Sc8CrCo15 in R-3m, double counting: fixed, bands: pbesol, kelvin: 600 by PBEsol+DMFT at 600 K with a fixed double counting -> relative DMFT spectral weight of the magnetic ions at the poorer gap edge (taken as 0 for no gap or a gap set by a wide band) 0.00 %
La2Cu2O5 in P42/m, no. 84 by r²SCAN+U -> computed Eg (direct) 1.54 eV
Pd3Te in I-4, no. 82 by r²SCAN+DMFT at 600 K with a fixed double counting, paramagnetic -> DMFT spectral gap in the paramagnetic state 0.0 eV, effective mass enhancement from dynamical mean-field theory 1.04, coefficient of the T-linear electronic heat capacity per formula unit in DMFT 3.4 mJ/(mol K²), largest equal-time local moment along one axis in DMFT 0.65 μB, max. long-lived local moment mz (DMFT, PM phase) 0.02 μB; vs experiment: Pd3Te (phase not stated): band gap 0 eV (a metal, no gap)
Ag2CdSnSe4 in P-42m, no. 111 by DFT-r2SCAN -> net spin moment 0.00 μ_B/atom
Mn3Ga2Al2 in C2/m, no. 12 by DFT-r2SCAN -> net spin moment 0.00 μ_B/atom
GeMo2N4 in Pnma, no. 62 by DFT-r2SCAN -> mean atomic volume 10.8 Å³ per atom
Zr3Co3NiSn3 in P3m1, no. 156 by DFT-r2SCAN -> maximum on-site magnetic moment 1.45 μB, net magnetization 0.00 T, modulus of the electron spin polarization P(EF) 0.00 %
Ca7Cd25Al16As16S32 in R3m, no. 160 by r²SCAN+rVV10 -> heat of formation -0.96 eV/atom